Simulation summary

At the B3LYP-D4/C-PCM level, aqueous [In(OH)3-OSi(OH)3]⁻ (before any attack on the bond shown by the dash) (remark: continuum solvation is poor at so high a charge) shows a length of the In–O bond to the leaving group of 2.090 Å.